Computed values

We ran r²SCAN+rVV10 on a parallel bilayer of CdI2-type ZnBr2 on HfSe2 in AbC BcA stacking (sites lettered from the bottom, anions in capitals, strained to a common lattice) (remark: not checked against measurements) and found that its interlayer sliding energy measured from the AbC AbC registry is 8.23 meV per unit cell, its vdW gap d_vdW (atomic plane to atomic plane) is 3.284 Å, its electrostatic potential step Δφ across the slab (vacuum above minus below) is 49.1 mV, its rigid-layer compressional mode frequency is 27.1 cm-1 and its bottom-to-top interlayer electron transfer Δn is -1.22 ×10¹² cm⁻².
When a parallel bilayer of CdI2-type CaCl2 with its upper layer shifted 7/12 of the cell's long diagonal from AbC CaB stacking (sites lettered from the bottom, anions in capitals, AbC AbC is at 1/3) is calculated with r²SCAN+rVV10 (remark: not checked against measurements), the interlayer sliding energy measured from the AbC AbC registry is -1.03 meV per unit cell and the vdW gap d_vdW (atomic plane to atomic plane) is 3.005 Å.
When a parallel bilayer of CdI2-type ZnBr2 on SnSe2 in AbC CaB stacking (sites lettered from the bottom, anions in capitals, strained to a common lattice) is calculated with DFT-LDA (remark: not checked against measurements), the interlayer sliding energy measured from the AbC AbC registry is 56.23 meV per unit cell, the vdW gap d_vdW (atomic plane to atomic plane) is 3.741 Å and the electrostatic potential step Δφ across the slab (vacuum above minus below) is 72.9 mV.
When a HfSSe (S-Hf-Se from the bottom) on SnS2 bilayer midway between AbC AbC and AbC BcA stacking (sites lettered from the bottom, anions in capitals, strained to a common lattice) is calculated with optB86b-vdW (remark: not checked against measurements; sensitive to the choice of valence shells), the interlayer sliding energy measured from the AbC AbC registry is 22.60 meV per unit cell and the vdW gap d_vdW (atomic plane to atomic plane) is 3.101 Å.